Computed values

Calculations on a vacuum-separated ZrO₂ (111) slab containing 3 cation planes and constructed from the non-centrosymmetric orthorhombic structure (space group Pca2_1) ([001] polar axis, 1×2 in-plane supercell, 1 extra O²⁻ on the positive surface and 1 missing from the negative surface per 92 Å²) with r2SCAN+rVV10 (remark: the same calculation in HSE06 missed its lab check; the k-mesh can miss a band edge) yield a bulk-based ionization potential (IP) of the positive polar face of 7.23 eV and a bulk-based ionization potential (IP) of the negative polar face of 7.11 eV. Calculations on a substrate-free film of 10 cation planes cut parallel to (110) from a halite-type MgO crystal (Fm-3m) (2×2 supercell, 2 × (O adsorbed as peroxide) per 50 Å² cell on each surface) with one-shot HSE06 on r2SCAN+rVV10 orbitals and geometries (remark: this method missed its lab check; the k-mesh can miss a band edge) yield an average bulk-referenced IP of the two surfaces of 6.80 eV. With one-shot HSE06 on r2SCAN+rVV10 orbitals and geometries, we obtain for a freestanding Hf₀.₅Zr₀.₅O₂ membrane with (110) faces and 10 cation layers, derived from the monoclinic P21/c polymorph (Hf planes alternating with Zr planes, no capping or adsorbates) (remark: not checked against measurements; the k-mesh can miss a band edge) an ionization potential (IP) at the face with the higher vacuum level of 6.72 eV, an IP (surface with the lower vacuum level) of 6.64 eV, an electron affinity referenced to the higher of the slab's two vacuum levels of 1.52 eV, an electron affinity (EA) on the lower-vacuum-level side of 1.44 eV and a calculated bandgap (counting any surface states) of 5.2 eV. Calculations on a vacuum-separated HfO₂ (111) slab containing 5 cation planes and constructed from the non-centrosymmetric orthorhombic structure (space group Pca2_1) (polar c axis, 1 O adsorbed as peroxide per 45 Å² cell on each surface) with r2SCAN+rVV10 (remark: the same calculation in HSE06 missed its lab check; the k-mesh can miss a band edge) yield a bulk-based ionization potential (IP) of the positive polar face of 6.43 eV and a bulk-based ionization potential (IP) of the negative polar face of 8.94 eV. Calculations on a free-standing α-PbO₂-type (Pbcn) SnO₂(100) slab with 6 cation layers (indexed with a = 4.7 Å, b = 5.7 Å, c = 5.2 Å, coverage of 2 HF per 30 Å² on each surface) with one-shot HSE06 on r2SCAN+rVV10 orbitals and geometries (remark: this method missed its lab check; sensitive to the arrangement of H; the k-mesh can miss a band edge) yield an average bulk-referenced IP of the two surfaces of 9.49 eV. With one-shot HSE06 on r2SCAN+rVV10 orbitals and geometries, we obtain for a free-standing (0001) film of 4 cation layers cut from wurtzite (P63mc) ZnO (2×2 cell, with 2 × (F⁻ added on the positive face and H⁺ added on the negative face) per 36 Å² cell) (remark: this method missed its lab check; sensitive to the arrangement of H; the k-mesh can miss a band edge) a bulk-based ionization potential (IP) of the positive polar face of 7.89 eV and a bulk-based ionization potential (IP) of the negative polar face of 6.02 eV. Calculations on a (100)-cut slab of θ-Al₂O₃ (C2/m) with 2 cationic layers and vacuum on both sides (pristine surface, indexed using lattice parameters 11.8, 2.9 and 5.6 Å) with HSE06 on r2SCAN+rVV10 geometries (remark: this method missed its lab check; the k-mesh can miss a band edge) yield an average bulk-referenced IP of the two surfaces of 7.89 eV. Calculations on a freestanding anatase-phase (I41/amd) TiO₂ nanosheet with (001) faces and 6 cation layers (+2% in-plane biaxial strain, unpassivated) with HSE06 on r2SCAN+rVV10 geometries (remark: this method missed its lab check; the k-mesh can miss a band edge) yield an average bulk-referenced IP of the two surfaces of 7.76 eV. Calculations on a free-standing (2̄01) nanosheet of β-Ga₂O₃ (C2/m) containing 6 layers of cations (indexed on a 12.2 × 3.0 × 5.8 Å cell, 2×1 cell, with 2 × (O replaced by NH) on each face per 45 Å² cell) with r2SCAN+rVV10 (remark: not checked against measurements; sensitive to the arrangement of H; the k-mesh can miss a band edge) yield a mean ionization potential (IP) of the top and bottom surfaces of 6.54 eV, an average electron affinity (EA) of the top and bottom surfaces of 3.69 eV and a calculated bandgap (counting any surface states) of 2.9 eV. Calculations on a substrate-free HfO₂ film 6 cation layers thick, cut parallel to the (101) plane of the tetragonal P42/nmc crystal (indexed on a 3.6 × 3.6 × 5.2 Å cell, bare, doped with 1 Al for Hf and 1 F for O per 45 Å² cell, dopants in the middle layers) with one-shot HSE06 on r2SCAN+rVV10 orbitals and geometries (remark: not checked against measurements; the doped film is only metastable; the k-mesh can miss a band edge) yield an ionization potential (IP) at the face with the higher vacuum level of 8.01 eV, an IP (surface with the lower vacuum level) of 7.83 eV, an electron affinity referenced to the higher of the slab's two vacuum levels of 2.17 eV, an electron affinity (EA) on the lower-vacuum-level side of 1.99 eV and a calculated bandgap (counting any surface states) of 5.8 eV. Calculations on a freestanding AlN thin film with (112̄0) orientation and 10 cation layers derived from the wurtzite structure (P63mc) (adsorbate density 1 NH₃/27 Å² on each face) with one-shot HSE06 on r2SCAN+rVV10 orbitals and geometries (remark: not checked against measurements; sensitive to the arrangement of H; the k-mesh can miss a band edge) yield a mean ionization potential (IP) of the top and bottom surfaces of 6.09 eV, an average electron affinity (EA) of the top and bottom surfaces of 1.84 eV and a calculated bandgap (counting any surface states) of 4.2 eV. Calculations on a free-standing (10-11) film of 6 cation layers cut from hexagonal (P-3m1) La2O3 (pristine surface, indexed using lattice parameters 3.9, 3.9 and 6.1 Å) with r2SCAN+rVV10 (remark: not checked against measurements; the k-mesh can miss a band edge) yield a mean ionization potential (IP) of the top and bottom surfaces of 2.37 eV, an average electron affinity (EA) of the top and bottom surfaces of 0.83 eV and a calculated bandgap (counting any surface states) of 1.5 eV.